DFT results

compound & space group & system & method & result \\
\hline
Sn$_{2}$Ni$_{3}$Ag$_{2}$ & Cm, No. 8 & -4.5% biaxial strain in the (010) plane & MACE-MPA-0 (machine-learned potential) & strain energy per atom 26.58 meV per atom; mean biaxial stress (tension positive) -6.045 GPa \\
elpasolite YLiCs$_{2}$Cl$_{6}$ & - & +2% uniaxial strain along [110], other dimensions held & PET-MAD-S 1.6 (machine-learned potential) & strain energy per atom 1.330 meV per atom; uniaxial stress (tension positive) 0.720 GPa \\
GaSb$_{3}$SeTe$_{5}$ & Imm2, No. 44 & +1% uniaxial strain along [010] & PBEsol & strain energy per atom 1.309 meV per atom; uniaxial stress (tension positive) 1.267 GPa \\
CuO & P4$_{2}$/mmc, No. 131 & +2% uniaxial strain along [100], other dimensions held & PET-OMat-S (machine-learned potential) & strain energy per atom 2.821 meV per atom; uniaxial stress (tension positive) 3.923 GPa \\
AgBiO2 & C2/m & +2.4% uniaxial strain along [001], other dimensions held & LDA & strain energy per atom 3.624 meV per atom; uniaxial stress (tension positive) 2.714 GPa \\
HgZnS2 & R3m & +2% biaxial strain in the (0001) plane & PBE & strain energy per atom 5.288 meV per atom; mean biaxial stress (tension positive) 1.885 GPa \\
Zn$_{2}$AgPt$_{2}$Gd & Imm2, No. 44 & +1.2% biaxial strain in the (001) plane & PET-OMat-S (machine-learned potential) & strain energy per atom 2.722 meV per atom; mean biaxial stress (tension positive) 1.893 GPa \\
Ti$_{4}$CN$_{3}$ & C2/m, No. 12 & +2.4% biaxial strain in the (001) plane & PET-OMat-S (machine-learned potential) & strain energy per atom 18.08 meV per atom; mean biaxial stress (tension positive) 11.90 GPa \\
cubic perovskite caesium cadmium fluoride & - & +2% uniaxial strain along [110], other dimensions held & PBE & strain energy per atom 1.926 meV per atom; uniaxial stress (tension positive) 1.599 GPa \\
ordered AgCl$_{0.25}$I$_{0.75}$ & P3m1, No. 156 & +1% uniaxial strain along [11-20] & PET-MAD-S 1.6+D3(BJ) (machine-learned potential) & strain energy per atom 0.125 meV per atom; uniaxial stress (tension positive) 0.149 GPa \\
CaMg2Bi2 & P-3m1 & -4.5% uniaxial strain along [11-20] & PBEsol & strain energy per atom 11.83 meV per atom; uniaxial stress (tension positive) -2.765 GPa \\
Zr2WSiO8 & R3m & +1.5% uniaxial strain along [0001] & r2SCAN & strain energy per atom 1.183 meV per atom; uniaxial stress (tension positive) 1.062 GPa \\
SnS$_{2}$ & I-42d, No. 122 & +2.4% biaxial strain in the (001) plane, other dimensions held & PBE & strain energy per atom 2.261 meV per atom; mean biaxial stress (tension positive) 0.465 GPa \\
BaBiO2Br & I4mm & -2% uniaxial strain along [110] & PET-OMAD-S (machine-learned potential) & strain energy per atom 2.763 meV per atom; uniaxial stress (tension positive) -2.059 GPa \\
Be2Cr & P63/mmc & -1.6% biaxial strain in the (10-10) plane & MACE-MPA-0 (machine-learned potential) & strain energy per atom 4.931 meV per atom; mean biaxial stress (tension positive) -5.629 GPa \\
InTe & - & free-standing 2D crystal, +0.5% uniaxial strain in its plane, at right angles to a shortest lattice vector & PBE & strain energy per atom 0.122 meV per atom; uniaxial stress (tension positive) 0.202 N/m \\
K3TaO8 & I-42m & +0.75% biaxial strain in the (001) plane & r2SCAN+D3(BJ)-ATM & strain energy per atom 0.557 meV per atom; mean biaxial stress (tension positive) 0.812 GPa \\
ZnHg$_{3}$CdMgTe$_{6}$ & P1, No. 1 & +2.4% uniaxial strain along [010] & r2SCAN & strain energy per atom 2.438 meV per atom; uniaxial stress (tension positive) 0.999 GPa \\
CoRuMoNb & Pmmm, No. 47 & -1.2% biaxial strain in the (001) plane & MACE-MPA-0 (machine-learned potential) & strain energy per atom 3.617 meV per atom; mean biaxial stress (tension positive) -3.434 GPa \\
MoTaS$_{2}$Se$_{2}$ & P3m1, No. 156 & +1.5% biaxial strain in the (0001) plane & rev-vdW-DF2 & strain energy per atom 6.474 meV per atom; mean biaxial stress (tension positive) 3.381 GPa \\
Ni$_{5}$PtGe$_{2}$Si$_{4}$ & Pm, No. 6 & +3% biaxial strain in the (010) plane & MACE-MPA-0 (machine-learned potential) & strain energy per atom 12.73 meV per atom; mean biaxial stress (tension positive) 4.941 GPa \\
WSSe & - & sheet, -2.4% biaxial strain in its plane & Stillinger-Weber (force field) & strain energy per atom 17.05 meV per atom; mean normal membrane stress (tension positive) -4.021 N/m \\
WSeTe & P-3m1 & +2% biaxial strain in the (0001) plane, other dimensions held & rev-vdW-DF2 & strain energy per atom 10.25 meV per atom; mean biaxial stress (tension positive) 3.497 GPa \\
Co$_{6}$MgGe$_{6}$ & P6/mmm, No. 191 & +1.2% uniaxial strain along [11-20] & PET-OMAD-S (machine-learned potential) & strain energy per atom 1.283 meV per atom; uniaxial stress (tension positive) 2.685 GPa \\